First-principles data

According to r2SCAN+SOC, the (10-10) surface plane of platinum ditelluride [P-3m1, No. 164] (3.5 Å thick layer) (remark: doubtful: it includes the strain energy of another functional's geometry) has a surface energy γ of 0.28 J m⁻².

At the MACE-MPA-0 (machine-learned potential) level, the (0001) surface plane of GaInO3 [R-3, No. 148] (19.1 Å thick layer) shows a surface energy γ of 1.19 J m⁻².

According to DFT (PBE), the (001) surface of RuNiGeSi [P21] (14.1 Å film) (remark: doubtful: it includes the strain energy of another functional's geometry) has a surface energy γ of 1.64 J m⁻².

According to MEAM (force field), the (0 0 1) surface plane of rock-salt titanium carbide [Fm-3m, No. 225] (8.7 Å thick layer) has a surface energy γ of 2.97 J m⁻². Experimentally, TiC (Fm-3m) has a mean surface energy of 1.19 J/m² (face).

At the PBE+D3 level, the (11-20) surface plane of hexagonal lanthanum oxysulfide (8.1 Å thick layer) (remark: doubtful: it includes the strain energy of another functional's geometry) shows a surface energy γ of 1.12 J m⁻².

At the DFT (PBE) level, the (11-20) surface plane of GaIn2SbAs2 [P3m1, No. 156] (8.8 Å thick layer) shows a surface energy γ of 0.44 J m⁻².

According to DFT (PBE), the (1 0 0) surface plane of CoWSi [Pnma, No. 62] (9.0 Å thick layer) (remark: doubtful: it includes the strain energy of another functional's geometry) has a surface energy γ of 3.20 J m⁻².

According to PET-OMAD-S (machine-learned potential), the (11-20) surface plane of Zn2Mg2S3Se [P3m1, No. 156] (9.8 Å thick layer) has a surface energy γ of 0.49 J m⁻².